Calculated properties

Q: What does DFT-r2SCAN give for Sr2CuSn3 (#69)?
A: The states at the Fermi level per eV per atom of its element (Sr 4d) is 0.23, the states at the Fermi level per eV per atom of its element (Cu 3d) is 0.041, the states at the Fermi level per eV per atom of its element (Sn 5s) is 0.007 and the states at the Fermi level per eV per atom of its element (Sn 5p) is 0.19.